NpTlCsF6 [P312, no. 149] was studied in r2SCAN, where its magnetic moment at the Np site equals 2.58 μB.

Within r2SCAN, Cu2Pd3Ni [Cmmm, no. 65] is found to have a Bader volume averaged over Ni sites of 10.7 Å^3, a Bader volume averaged over Pd sites of 15.6 Å^3 and a Bader volume averaged over Cu sites of 10.9 Å^3.

Within HSE06 + SOC, holes in Sn3Ca2O8 [C2/m, no. 12] (remark: The holes are so heavy that they may hop rather than move in bands, which the calculation assumes) is found to have a S at carrier concentration 1e+18 cm⁻³ and T = 300 K of 786 μV K⁻¹, a S at carrier concentration 1e+19 cm⁻³ and T = 300 K of 587 μV K⁻¹, a S at carrier concentration 1e+20 cm⁻³ and T = 300 K of 389 μV K⁻¹ and a S at carrier concentration 1e+21 cm⁻³ and T = 300 K of 191 μV K⁻¹.

Within r2SCAN, Al2ZnPt [Cmcm, no. 63] is found to have an electric field gradient Vzz at Pt of 21.5 ×10²¹ V/m² and an asymmetry parameter η of the Pt EFG tensor of 0.95.